Q: What does r²SCAN give for Ar_i diffusion in zirconium disilicide (Cmcm, orthorhombic) (Ar sits on an Si site and kicks that Si out at equilibrium, highest saddle for migration in the (010) plane, coordination 2 Zr, 6 Si, off-site Si host atoms)?
A: The minimum Ar-Zr distance is 2.51 Å, the minimum Ar-Si distance is 2.74 Å and the d(Ar–V_Si) with the vacancy at the nearest ideal Si site is 0.92 Å.